Simulation summary

r²SCAN+rVV10 predicts that a short-circuited capacitor of tetragonal P4mm KNbO3(001) with Co-terminated CoAl(001) electrodes (16 cation planes thick, ending in NbO2 below and KO above, CsCl-type CoAl strained to fit the film, abrupt single-domain model, polarized toward the top interface, planes counted from the interface that the polarization points away from) (remark: not checked against measurements) has a layer-resolved density of states at EF for cation layer 1 of 0.15 per eV per cation, a layer-resolved density of states at EF for cation layer 2 of 0.0033 per eV per cation, a layer-resolved density of states at EF for cation layer 3 of 0.014 per eV per cation, a layer-resolved density of states at EF for cation layer 4 of 0.00027 per eV per cation, a layer-resolved density of states at EF for cation layer 5 of 0.0016 per eV per cation and a layer-resolved density of states at EF for cation layer 6 of 2.6e-05 per eV per cation.
r²SCAN+rVV10 predicts that a ferroelectric o-phase (Pca21) Hf0.5Zr0.5O2 (001) layer between two grounded Mo (110) contacts (8 cation planes thick, ordered alloy, bcc Mo strained to fit the film, single domain, polarization counted from cubic fluorite, with Sn in place of all the outermost cations at its top interface, polarized toward the top interface, planes counted from the interface that the polarization points away from) (remark: not checked against measurements; an interface reacted) has a layer-resolved density of states at EF for cation layer 1 of 0.089 per eV per cation, a layer-resolved density of states at EF for cation layer 2 of 0.0046 per eV per cation, a layer-resolved density of states at EF for cation layer 3 of 0.00025 per eV per cation, a layer-resolved density of states at EF for cation layer 4 of 2.7e-05 per eV per cation, a layer-resolved density of states at EF for cation layer 5 of 0.00017 per eV per cation and a layer-resolved density of states at EF for cation layer 6 of 0.0017 per eV per cation.
r²SCAN+rVV10 gives a shorted capacitor of wurtzite Al0.67Sc0.33N (0001) on Pt(111) and under W-ended WN(0001) (8 cation planes thick, ordered alloy with zigzag chains of the rarer cation, fcc Pt and NiAs-type WN strained to fit the film, abrupt single-domain model, polarized away from the top interface, planes counted from the interface that the polarization points away from) (remark: not checked against measurements) a layer-resolved density of states at EF for cation layer 1 of 0.046 per eV per cation, a layer-resolved density of states at EF for cation layer 2 of 0.0048 per eV per cation, a layer-resolved density of states at EF for cation layer 3 of 0.00056 per eV per cation, a layer-resolved density of states at EF for cation layer 4 of 6.4e-05 per eV per cation, a layer-resolved density of states at EF for cation layer 5 of 0.00026 per eV per cation and a layer-resolved density of states at EF for cation layer 6 of 0.00055 per eV per cation.
r²SCAN+rVV10 gives an orthorhombic (Pca2_1) HfO2(001) ferroelectric capacitor with Ti-terminated TiN(111) electrodes at zero bias (8 cation planes thick, rock-salt TiN strained to fit the film, abrupt single-domain model, polarization counted from cubic fluorite, with 1 O removed for each outermost cation at its top interface, polarized toward the top interface, planes counted from the interface that the polarization points away from) (remark: not checked against measurements) a layer-resolved density of states at EF for cation layer 1 of 0.26 per eV per cation, a layer-resolved density of states at EF for cation layer 2 of 0.013 per eV per cation, a layer-resolved density of states at EF for cation layer 3 of 0.0019 per eV per cation, a layer-resolved density of states at EF for cation layer 4 of 0.00052 per eV per cation, a layer-resolved density of states at EF for cation layer 5 of 0.0025 per eV per cation and a layer-resolved density of states at EF for cation layer 6 of 0.034 per eV per cation.
r²SCAN+rVV10 gives a short-circuited TaN(111)/Al0.67Sc0.33N(0001)/TaN(111) capacitor with a wurtzite film and Ta-terminated electrodes (8 cation planes thick, ordered alloy with zigzag chains of the rarer cation, rock-salt TaN strained to fit the film, abrupt single-domain model, polarized from bottom to top, with one N moved from the film's outermost layer into the electrode at the top interface, one per 55 Å², neutral cell, planes counted from the interface that the polarization points away from) (remark: not checked against measurements; the electrode is strained by up to 5.4%; an electrode reconstructed; the defect may be spread over several sites) a layer-resolved density of states at EF for cation layer 1 of 0.033 per eV per cation, a layer-resolved density of states at EF for cation layer 2 of 0.0026 per eV per cation, a layer-resolved density of states at EF for cation layer 3 of 0.00043 per eV per cation, a layer-resolved density of states at EF for cation layer 4 of 0.00011 per eV per cation, a layer-resolved density of states at EF for cation layer 5 of 0.00037 per eV per cation and a layer-resolved density of states at EF for cation layer 6 of 0.0037 per eV per cation.
r²SCAN+rVV10 gives tetragonal (P4mm) PbTiO3(001) sandwiched between short-circuited Au(001) electrodes (16 cation planes thick, ending in TiO2 below and PbO above, fcc Au strained to fit the film, abrupt single-domain model, polarized toward the top interface, planes counted from the interface that the polarization points away from) (remark: not checked against measurements; the electrode is strained by up to 5.7%) a layer-resolved density of states at EF for cation layer 1 of 0.018 per eV per cation, a layer-resolved density of states at EF for cation layer 2 of 0.0052 per eV per cation, a layer-resolved density of states at EF for cation layer 3 of 0.0013 per eV per cation, a layer-resolved density of states at EF for cation layer 4 of 0.00029 per eV per cation, a layer-resolved density of states at EF for cation layer 5 of 6.6e-05 per eV per cation and a layer-resolved density of states at EF for cation layer 6 of 2.4e-05 per eV per cation.
r²SCAN+rVV10 gives tetragonal (P4mm) PbZr0.5Ti0.5O3(001) sandwiched between LaO-terminated LaNiO3(001) electrodes under short-circuit conditions (17 cation planes thick, ending in (Zr,Ti)O2, ordered alloy, cubic perovskite LaNiO3 strained to fit the film, abrupt single-domain model, planes counted from the interface that the polarization points away from) (remark: not checked against measurements; the electrode is strained by up to 5.1%) a layer-resolved density of states at EF for cation layer 1 of 0.013 per eV per cation, a layer-resolved density of states at EF for cation layer 2 of 0.00032 per eV per cation, a layer-resolved density of states at EF for cation layer 3 of 0.00084 per eV per cation, a layer-resolved density of states at EF for cation layer 4 of 1.8e-05 per eV per cation, a layer-resolved density of states at EF for cation layer 5 of 6e-05 per eV per cation and a layer-resolved density of states at EF for cation layer 6 of 7.9e-07 per eV per cation.
r²SCAN+rVV10 predicts that a ferroelectric o-phase (Pca21) Hf0.5Zr0.5O2 (001) layer between two grounded Zr (0001) contacts (8 cation planes thick, ordered alloy, hcp Zr strained to fit the film, abrupt single-domain model, polarization counted from cubic fluorite, polarized from bottom to top, with one O moved from the film's outermost layer into the electrode at the bottom interface, one per 79 Å², neutral cell, planes counted from the interface that the polarization points away from) (remark: not checked against measurements; the electrode is strained by up to 6.6%; an electrode reconstructed) has a layer-resolved density of states at EF for cation layer 1 of 0.18 per eV per cation, a layer-resolved density of states at EF for cation layer 2 of 0.0094 per eV per cation, a layer-resolved density of states at EF for cation layer 3 of 0.00066 per eV per cation, a layer-resolved density of states at EF for cation layer 4 of 0.00011 per eV per cation, a layer-resolved density of states at EF for cation layer 5 of 0.00015 per eV per cation and a layer-resolved density of states at EF for cation layer 6 of 0.0017 per eV per cation.